Calculated properties

Crystal	Case	Theory	Remark	Result
isolated Cu atom dissolved in low-density a-SiO₂	defect charge +1, ensemble average over cells	r2SCAN	not checked against measurements; the glass is a bond-switching model	barrier to migrate 10 Å from its lowest site 0.84 eV
gas-phase ligand exchange Ru(CH3)Cp(CO)2 + Si2H6 → RuHCp(CO)2 + CH3SiH2SiH3	-	transition-state theory with Eckart tunneling on ωB97M-V//ωB97X-D3(BJ)	not checked against measurements; part of the path wasn't followed, so the barrier may be higher	log10 of the reaction probability per collision (100 °C, high-pressure limit) -31.1; log10 of the reaction probability per collision (200 °C, high-pressure limit) -25.7; log10 of the reaction probability per collision (300 °C, high-pressure limit) -22.2; log10 of the reaction probability per collision (400 °C, high-pressure limit) -19.7
amorphous In-Ga-Zn oxide (In:Ga:Zn = 1:3:2)	Ga atom (bonded to 4 O; 3.50 Å from the defect) at an O vacancy holding two H (charge 0; as two H on metals; the missing O was bonded to 1 Ga and 3 Zn; nearest metals Ga at 1.8 Å, Zn at 2.0 Å, Zn at 2.2 Å, Zn at 2.2 Å and Ga at 3.0 Å)	HSE06 on r2SCAN geometries	such values missed their lab check; a learned potential made the glass	quadrupole coupling C_Q of ⁷¹Ga -14.7 MHz
quartz-type GeO₂	fluorine substitutional on oxygen, charge 0, spin 1/2, about C1 symmetry, nucleus: F with 1 Ge at 1.74 Å, part of the defect, 2.49 Å from the atom with the most spin	r2SCAN on HSE06 geometries	this charge is never the stable one	net spin on the atom (in its Voronoi cell) 0.098 electrons
gas-phase dissociative ionization e⁻ + TiF4(py) → TiF4 + pyridine⁺ + 2 e⁻	py: pyridine	ωB97M-V//ωB97X-D3(BJ)	not checked against measurements	thermochemical threshold energy at 0 K 9.96 eV
the gas-phase protolysis Ga(CH3)3 + HCOOH → Ga(HCOO)(CH3)2 + CH4	-	PW6B95-D3(BJ)//ωB97X-D3(BJ)	the same calculation in ωB97M-V missed its lab check on activation energies	activation enthalpy at 298 K (from separated reactants, singlet path) -23.7 kJ/mol
Ru interstitial in a-Si₂N₂O	in charge state +3, E_F = (E_VBM + E_CBM)/2, averaged over the most favourable site per cell	PBEsol on r2SCAN geometries	not checked against measurements; a learned potential made the glass; the guest binds to a flaw of the glass in some cells	solution energy (against bulk Ru) 7.72 eV; solution energy (against a free Ru atom) -0.04 eV
wurtzite GaN	silicon substitutional on gallium, +1 charge state, 1 × 10²⁰ defects per cm³, at 300 K within the relaxation time approximation, excluding scattering by free carriers	PBEsol (partly with r2SCAN force constants) + T-matrix and Boltzmann transport	the same calculation in r2SCAN missed its lab check on dopants that give free carriers; the defect's scattering is probably a little low	phonon frequency (below which 50% of the heat is carried) 2.4 THz; phonon mean free path (below which 50% of the heat is carried) 720 nm
gas-phase dissociation MoMe6⁺ (in loosely held pieces) → MoMe5 + CH3⁺	-	ωB97M-V//ωB97X-D3(BJ)	not checked against measurements	dissociation energy at 0 K 5.29 eV
gas-phase dissociative ionization e⁻ + SnPhCl3 → SnPhCl2⁺ + Cl + 2 e⁻	-	r2SCAN-D4//ωB97X-D3(BJ)	not checked against measurements	thermochemical threshold energy at 0 K 11.13 eV
amorphous Si3N4 with 4.3 NH2 and 4.3 NH per nm²	reaction N-H* + SiMe3(NEt2) → N-SiMe3* + HNEt2 (SiMe3(NEt2) = (diethylamino)trimethylsilane), 1.16 nm² cell	r2SCAN+rVV10	this method missed its lab check on barriers; its edge-sharing tetrahedra may be unusually reactive; one patch of a glass that a learned potential made; the slab has a lower form	activation barrier (from the adsorbed state) 1.48 eV; transition-state energy (relative to the separated reactants) 0.68 eV
the reaction cyclo[CH2CH2CH2CH2CH]* → cyclo[CH2CH2CH2CHCH]* + H* on Al-terminated θ-CuAl2(001)	-	r2SCAN+rVV10//rev-vdW-DF2	the same calculation in rev-vdW-DF2 missed its lab check	activation barrier from the adsorbed reactant 1.07 eV